First-principles data

Crystal	Symmetry	Case	Method	Result
Nb2IrRh	#123	-	LDA (VWN)	density of states N(E) averaged over approximately E_F ± 0.4 eV 0.842 states/eV per atom
Ni3AuSb8	#148	-	HSEsol	density of states N(E) averaged over approximately E_F ± 0.4 eV 0.316 states/eV per atom
Mg4AuCu2Al	C2/m	-	HISS	density of states N(E) averaged over approximately E_F ± 0.4 eV 0.238 states/eV per atom
L12 MnPt3	Pm-3m	Co substituting for Mn, 11.1% Co	TASK	density of states N(E) averaged over approximately E_F ± 0.4 eV 0.633 states/eV per atom; spin polarization near E_F 2.49 %; total spin magnetic moment of the cell 41.33 μB; maximum local spin moment 4.215 μB
V4AuC3	#194	gallium on the gold site, with 16.7% gallium	HISS	density of states N(E) averaged over approximately E_F ± 0.4 eV 0.401 states/eV per atom
La3Rh9B2Ge	P-3m1	neutral La vacancy (site 2 of 2), 30-atom cell	HSE06	density of states N(E) averaged over approximately E_F ± 0.4 eV 0.530 states/eV per atom
hP12-tungsten diboride	-	iridium on the tungsten site, 1-in-16 replacement	optPBE-vdW	density of states N(E) averaged over approximately E_F ± 0.4 eV 0.280 states/eV per atom
Pt4AgTe8	#119	phosphorus on the tellurium site (4-fold site), 1-in-16 replacement	r²SCAN	density of states N(E) averaged over approximately E_F ± 0.4 eV 0.332 states/eV per atom
CaLaAuGe	#216	neutral boron interstitial defect, 32-atom host supercell	HSE03	density of states N(E) averaged over approximately E_F ± 0.4 eV 0.320 states/eV per atom
MgGa6Al	#123	neutral vacancy on the aluminum sublattice, 32-atom host supercell	r2SCAN+SOC	density of states N(E) averaged over approximately E_F ± 0.4 eV 0.350 states/eV per atom
LaPd4Zn8	#12	nickel on the zinc site (14-fold site), 1-in-16 replacement	TM	density of states N(E) averaged over approximately E_F ± 0.4 eV 0.450 states/eV per atom
TaNb2MoCo8	#115	vanadium on the niobium site, 1-in-4 replacement	PBEsol	density of states N(E) averaged over approximately E_F ± 0.4 eV 1.539 states/eV per atom; spin polarization near E_F -5.13 %; maximum local spin moment 0.274 μB
NiCuSn2	#51	-	vdW-DF2	density of states N(E) averaged over approximately E_F ± 0.4 eV 0.485 states/eV per atom
ZrNbCN	#25	neutral vacancy on the zirconium sublattice (next to 4 C and 2 N), 32-atom host supercell	HSE06	density of states N(E) averaged over approximately E_F ± 0.4 eV 0.236 states/eV per atom
Nb3W	R-3m	neutral Nb vacancy, 32-atom cell	LDA	density of states N(E) averaged over approximately E_F ± 0.4 eV 1.065 states/eV per atom
Hf2Ta2Se7Te	#6	-	r2SCAN-L	density of states N(E) averaged over approximately E_F ± 0.4 eV 0.376 states/eV per atom